Calculated properties

According to DFT-HSE06, PbMgSe₂ [No. 12] has a calculated smallest direct gap of 2.048 eV.

According to DFT-PBEsol, TiNb3Co7Al [R3m] has a density of states within about 0.4 eV of the Fermi level of 1.346 states/eV per atom and a spin polarisation near the Fermi level of -3.00 %.

At the DFT-r2SCAN level, LaCuAuGa₂ [No. 119] shows a density of 9.071 g/cm³, a mean distance to the nearest neighbour of 2.694 Å, a lattice constant a of 4.412 Å, a lattice constant c of 10.14 Å and a mean distance from the Ga site to its 5 nearest neighbours of 2.542 Å.

According to DFT (LDA), NbW₂AlC₂ [No. 194] (remark: doubtful: the average over energy may be far from the value at the Fermi level itself, and can even change the other way) has a density of states within about 0.4 eV of the Fermi level of 0.520 states/eV per atom.

According to SevenNet-0 (machine-learned potential), InAl₄N₂As₃ [No. 160] has a volume of 18.7 Å³ per atom.

According to DFT-r2SCAN, ordered Hf₀.₅Zr₀.₅Mo₂O₈ [No. 5] has a calculated band gap of 3.29 eV.

At the CHGNet 0.3.0 (machine-learned potential) level, Hf₂Ge₂TiO₁₀ [No. 160] shows a volume of 10.1 Å³ per atom.

At the PET-OMAD-S (machine-learned potential) level, Cu2PbS3 [Cc] shows a bulk modulus of 66 GPa.